Calculated properties

crystal & symmetry & case & functional & remark & theoretical bandgap energy [eV] & observed \\
\hline
(001) Nb2W2Mo3 surface & C2/m & 7.0 Å film & SG4 & - & 0.0 & - \\
PdCoNiSn4 & P1 & - & PBEsol & - & 0.0 & - \\
ScBiTe & P4/nmm & - & HSE12s & - & 0.0 & - \\
(100) AgZnAsO4 surface & I-4 & 7.5 Å film & PBEsol & - & 1.1 & - \\
CdIn4P4Se & R3m & (11-20) surface, 4.2 Å film & r²SCAN & - & 2.1 & - \\
(100) AgHg2BSe4 surface & I-4 & 14.4 Å film & HSE06 & - & 0.9 & - \\
Mn2HfWO8 & Cmmm & (010) surface, 10.5 Å film & HSE06 & not the ground state & 2.5 & - \\
Ru3CoAl4 & I4/mmm & (100) surface, 10.4 Å film & HSE06 & - & 0.0 & - \\
AgCu4Al2 & I4/mmm & - & HISS & - & 0.0 & - \\
(311) fluorite-type radium fluoride surface & - & 9.5 Å film & HSE06 & - & 6.2 & - \\
ScIrGa2 & Cmcm & (110) surface, 11.5 Å film & rMS-RPBEl & - & 0.0 & - \\
(110) La3Ag2Zn surface & P4/mmm & 7.9 Å film & PBEsol & - & 0.0 & - \\
Cu2SiS3 & Cmc2_1 & - & LDA & - & 1.3 & Cu2SiS3 (phase not stated): band gap = 2.56 eV \\
TaPd2Cu & P4/mmm & (110) surface, 10.0 Å film & LDA & - & 0.0 & - \\
dihafnium nitride (Hf2N) & Pnnm & (010) facet, 13.6 Å film & MVS & - & 0.0 & - \\
(001) Ni3GeSi2 surface & P2_1/m & 7.9 Å film & HSE06 & - & 0.0 & - \\
(100) ZrCoSi surface & P4/nmm & 13.0 Å film & r2SCAN+rVV10 & - & 0.0 & - \\
(100) Ni5Sn surface & Cmmm & 5.5 Å film & HSE06 & - & 0.0 & - \\
YSc3GaN5 & Imm2 & - & mBJ & - & 1.4 & - \\
(101) Sc2Cu2Sn surface & P4/mbm & 7.8 Å film & HSE06 & - & 0.0 & - \\
La3AuZn2 & - & (110) film, about 8 Å thick, with Ag for the outermost Au & HSE12s+SOC & - & 0.0 & - \\
LiTaRuSi & F-43m & - & r²SCAN & - & 0.7 & - \\
(010) Ti5NbIr6 surface & Immm & 10.5 Å film & r²SCAN & - & 0.0 & - \\
In3Al2Ga2P2As5 & Cm & - & r²SCAN & - & 1.1 & - \\
strontium metavanadate (SrV2O6) & C2/m & (010) facet, 3.6 Å film & HISS+SOC & - & 4.6 & - \\
LuPd2Au2 & C2/m & - & HISS & - & 0.0 & - \\
(101) Ba4AgIn surface & P4/mmm & 7.9 Å film & HSE06 & - & 0.0 & - \\
PrAlH6 & R-3m & - & PBEsol & - & 0.0 & - \\
(100) GeSc2Te4 surface & I-4m2 & 8.7 Å film & HSEsol & - & 1.1 & - \\
(110) Pt2NiAg surface & P4/mmm & 7.7 Å film & r²SCAN & - & 0.0 & - \\
Ta4AuSiC2 & P-6m2 & (11-20) surface, 6.3 Å film & HSE06 & - & 0.0 & - \\
B8P6SbAs & Amm2 & - & GFN1-xTB (tight binding) & - & 1.7 & - \\